First-principles data

Q: What does r²SCAN+rVV10 give for monoclinic LaGaSe2 (Cm) (at 300 K)?
A: The frequency at 50% cumulative lattice thermal conductivity for 100 nm grains is 53 cm⁻¹ and the frequency at 90% cumulative lattice thermal conductivity for 100 nm grains is 113 cm⁻¹.

Task: estimate the r2SCAN result for monoclinic Cu2Mg11O13 (C2/m) (at 600 K).
Answer: frequency at 50% cumulative lattice thermal conductivity for 100 nm grains 154 cm⁻¹ and frequency at 90% cumulative lattice thermal conductivity for 100 nm grains 391 cm⁻¹

Task: estimate the r2SCAN result for monoclinic Ba2Ag(PO4)2 (C2/m) (at 300 K).
Answer: frequency at 50% cumulative lattice thermal conductivity for 100 nm grains 54 cm⁻¹ and frequency at 90% cumulative lattice thermal conductivity for 100 nm grains 163 cm⁻¹

Q: What does r2SCAN give for CaMgGeO4 olivine (at 600 K)?
A: The frequency at 50% cumulative lattice thermal conductivity for 100 nm grains is 83 cm⁻¹ and the frequency at 90% cumulative lattice thermal conductivity for 100 nm grains is 223 cm⁻¹.